Simulation summary

With PBEsol, we obtain for the (11-20) Au2Pd surface (R-3m, no. 166) (4.3 Å slab) (remark: doubtful) a N(E) within ~0.2 eV of E_F of 0.716 states/eV per atom.

Calculations on the (11-20) PbMnTeO6 surface (P312, no. 149) (7.7 Å slab) with HLE16 (remark: not the ground state) yield a maximum atom-resolved spin moment of 3.394 Bohr magnetons.

Calculations on the neutral point defect Te_Pd (site 1 of 2) in AuPd3Te8 (C2/m, no. 12) (36-site supercell, all Δμ = 0 relative to the elemental phases) with mBEEF (remark: doubtful: it includes the strain energy of another functional's geometry) yield a formation energy E_f of 1.5 eV.

With PBEsol+DMFT, we obtain for ZnNbF6 (P312) a largest lasting magnetic moment of any d shell in the paramagnetic regime of 0.932 Bohr magnetons and a maximum short-time (τ = 0) d-shell moment of 1.326 Bohr magnetons.

Calculations on the neutral point defect Sc_Fe in Fe4MnSc (F-43m, no. 216) (24-atom supercell) with HSEsol yield a N(E) within ~0.4 eV of E_F of 0.600 states/eV per atom, a spin polarisation near the Fermi level of -57.11 %, a net magnetic moment of the simulation cell (spin only) of 51 Bohr magnetons and a maximum atom-resolved spin moment of 4.030 Bohr magnetons.

Calculations on the point defect Cd_Sn (6-fold site) in Sn3O4 (P2_1/c, no. 14) (substitution level 1/12) with r²SCAN (remark: doubtful: it includes the strain energy of another functional's geometry) yield a ΔE_sub of 3.6 eV.

With PBEsol, we obtain for the point defect Zn_Ga in GaNi9V2 (P4/mmm, no. 123) (substitution level 1/4) a cell parameter a of 3.511 Å, a unit-cell edge length c of 10.53 Å, an average distance from the dopant site to its 12 nearest neighbors of 2.511 Å and a volume change per atom of -0.121 %.

Calculations on TiIr2Ga (I4/mmm) with BLYP yield a computed band gap of 0.0 eV.

With PBEsol, we obtain for a (100) film of Zr2Ge (film thickness ~10 Å) a N(E) within ~0.2 eV of E_F of 1.122 states/eV per atom.

Calculations on cubic antiperovskite Ca3GeO (Pm-3m, no. 221) with MACE-MPA-0+D3(BJ) (machine-learned potential) yield a K_0 of 60 GPa.

With PBEsol, we obtain for GaIrBa2N (P4/mmm, no. 123) an E_f of -0.5 eV per atom.

With AM05, we obtain for ZnFe4Ti (F-43m, no. 216) (remark: doubtful) a N(E) within ~0.4 eV of E_F of 0.882 states/eV per atom, a spin polarisation near the Fermi level of -8.53 % and a maximum atom-resolved spin moment of 1.736 Bohr magnetons.

Calculations on Pt substituting for Cu (next to 2 Ag and 10 Cu) in NiAg2Cu5 (Pmmm) (1 in 20) with PBEsol yield a ΔE_sub of -0.7 eV.

Calculations on ordered IrBiTe0.5S0.5 (P2_1, no. 4) with r²SCAN yield a volume per atom of 22 Å^3/atom.

Calculations on the (11-20) surface of LiAgC2 (P-6m2) (3.8 Å film) with PBEsol yield a VBM depth below vacuum of 6.4 eV.

Calculations on the (11-20) Ni2CoIrSc4 surface (R-3m, no. 166) (11.1 Å slab) with HSE06 (remark: doubtful: it includes the strain energy of another functional's geometry) yield a specific surface energy of 1.6 J/m2.